DFT results

Calculations on gaseous Se(SH)⁺ (triplet, cation of: (sulfanyl)selenium) with ωB97X-D3(BJ) (remark: a ground state's spin is unsure) yield an interatomic distance d(Se-S) of 2.093 angstrom.